Calculated properties

tetragonal perovskite PbTiO₃, at a (001) biaxial strain of +0.5%
functional: DFT (PBEsol)
calculated largest spacing between adjacent energy levels near the Fermi level: 1.760 eV
calculated electronic gap between occupied and empty levels: 1.760 eV